First-principles data

* silicon (Si), substitutional Ga complexed with Fe in an interstitial position, charge +1, spin 2, about Cs symmetry, nucleus: Si with 3 Si at 2.35 to 2.37 Å, 1 Ga at 2.44 Å and 1 Fe at 2.81 Å, 2.81 Å from the atom with the most spin: DD-PBE0 on HSE06 geometries (remark: the isotropic part lacks core polarization) isotropic ²⁹Si hyperfine coupling a -9.07 MHz, axial ²⁹Si hyperfine coupling b (A∥ = a + 2b) -0.90 MHz
* macedonite (lead titanate), Al in an interstitial position: HSE06 (remark: a lower state may be missing; the host's gap is unsure; this method missed its lab check) transition level above valence band (+3/+2) 2.50 eV, transition level below conduction band (+3/+2) 0.64 eV
* an isolated pair of neutral V and Fe atoms, lowest electronic state found, head-on collision, by centre-of-mass energy: scalar-relativistic Hartree-Fock (remark: not checked against measurements) distance of closest approach (at 10 eV) 1.484 Å, distance of closest approach (at 30 eV) 1.157 Å, distance of closest approach (at 100 eV) 0.892 Å, distance of closest approach (at 300 eV) 0.691 Å, distance of closest approach (at 1000 eV) 0.509 Å, distance of closest approach (at 3000 eV) 0.3455 Å
* amorphous InGaZnO4 of low density (4.75 g/cm³), In atom (with a share of the trapped electrons; neighbours O at 2.11, 2.16, 2.37 and 2.44 Å; nearest metal Zn at 2.63 Å; 4.04 Å from the defect) at an O vacancy holding one H (charge -1; as H on metal; the missing O was bonded to 1 In and 3 Zn; nearest metals Zn at 1.7 Å, In at 2.0 Å, Zn at 2.3 Å, Zn at 3.1 Å and Zn at 3.2 Å): LAK ΔSCF on r2SCAN geometries (remark: not checked against measurements; a learned potential made the glass; it may ionize in a larger cell; metals trap two of the electrons, and in HSE06 such forms are almost never as stable as charge +1; without the cell's charged background, about 0.2 eV higher per unit of positive charge) core-level In 3d binding-energy shift (relative to its element's mean in the defect-free film) -0.88 eV
* isolated system of one neutral argon atom and one neutral iron atom, lowest-lying state found, measured from the free-atom dissociation limit: scalar-relativistic MP2 (remark: not checked against measurements; far from CCSD(T), as second order isn't enough) interaction energy (1.3 Å apart) 19.04 eV
* *H<sub>2</sub>O → *OH + *H on Ru(10-15) predosed with oxygen to 13.3 atoms nm⁻², lateral cell area: 1.35 nm²: harmonic transition-state theory on RPBE//rev-vdW-DF2 (remark: the barrier may be too high, as the path starts above the reactants' lowest state; the layer rearranges into a higher form than its reference, and a lower one may exist; the search may have missed a lower arrangement of the layer) log10 of the reaction probability per collision from the gas (300 °C, if the layer doesn't block it) -18.3
* SiO<sub>2</sub>/Si<sub>0.75</sub>Ge<sub>0.25</sub>(001) strained to Si, O atom (bonded to 2 Si at 1.60 to 1.64 Å with an angle of 146°; 3.2 Å from the defect's centre; 0.8 Å into the amorphous SiO2 from the interface) at a Si dangling bond (backed by two Si and one Ge, a model of the Pb1 centre) (charge -1; 0.7 Å into the Si0.75Ge0.25 from the interface) in a stack: HSE06 ΔSCF (remark: atoms' shifts narrowly missed their lab check; one small model of the interface; the alloy is an ordered stand-in) core-level O 1s binding-energy shift (relative to the mean line inside the amorphous SiO2 without the defect) -1.39 eV
* amorphous In-Ga-Zn oxide (In:Ga:Zn = 1:3:2), Zn atom (bonded to 4 O at 1.97 to 2.04 Å), defect-free, quenched sample 7: r2SCAN (remark: such values missed their lab check; a learned potential made the glass) quadrupole coupling C_Q of ⁶⁷Zn 39.7 MHz, field-gradient asymmetry η 0.09
* β-Si3N4(0001) with 6.0 NH2 and 6.0 NH per nm², N atom (in F5H5HfN3W; bonded to 2 H and Hf) of the adsorbed product of the step Hf-N-H* + WF6 → Hf-N-WF5* + HF (earlier: HfCl4 binds at N-H and loses Cl as HCl, then NH3 replaces the grafted group's Cl with NH2, releasing HCl (three times)), coverage 0.67 per nm²: r2SCAN+rVV10 (remark: the product may have lower forms) bond length N-H 1.01 Å, bond length N-Hf 2.07 Å, height above the adsorbate-free surface's top heavy atom 1.7 Å
* amorphous In-Ga-Zn oxide (In:Ga:Zn = 3:1:2), O atom (bonded to 3 In and 1 Zn; 3.89 Å from the defect) at interstitial H (charge -1; as H on metal; nearest metals In at 1.7 Å, Zn at 2.4 Å, Zn at 2.4 Å, Zn at 2.5 Å and In at 2.8 Å): r2SCAN (remark: not checked against measurements; a learned potential made the glass; usually not the lowest form at this charge; without the cell's charged background, about 0.2 eV higher per unit of positive charge; with the core hole its sign may differ) initial-state O 1s binding-energy shift (relative to its element's mean in the defect-free film) -0.08 eV, initial-state O 1s binding-energy shift (relative to the same atom without the defect) 0.01 eV
* gas-phase dissociative electron attachment e⁻ + Nb(NtBu)Br2 → Nb(NtBu)Br + Br⁻: B2GP-PLYP-D3(BJ)//ωB97X-D3(BJ) (remark: not checked against measurements) thermochemical threshold energy at 0 K 1.20 eV
* the gas-phase dissociative ionization e⁻ + PtOBr2 → PtOBr + Br⁺ + 2 e⁻: ωB97M-V//ωB97X-D3(BJ) (remark: not checked against measurements; includes a large, rough spin-orbit shift; a ground state's spin is unsure; spin-contaminated) thermochemical threshold energy at 0 K 13.33 eV